Simulation summary

Formula & Symmetry & Method & Bulk elastic modulus [GPa] \\
\hline
rhombohedral TiMn$_2$Co$_6$As$_6$ & #148 & SevenNet-l3i5 (machine-learned potential) & 79 \\